Crystal  Symmetry  Theory  Compression modulus [GPa]
tetragonal PdIr  P4/mmm  vdW-DF  217
Cs2ThBr6  P-3m1  GGA-PBEsol  12
cubic AgLaMgNa  F-43m  PET-MAD-S 1.6 (machine-learned potential)  34
tetragonal Al7Ag  P4/mmm  PET-OMat-S (machine-learned potential)  78
orthorhombic Cu2SiSe2Te  Imm2  GGA-PBEsol  71
monoclinic SnCa4As7  Cm  GGA-PBEsol  49
cubic MoWZrTa  F-43m  GGA-PBEsol  210
KInS  Cmcm  PET-MAD-S 1.6 (machine-learned potential)  24